At the HSE06 level, Li2SiF6 in P321 shows a calculated band gap E_g of 10.87 eV.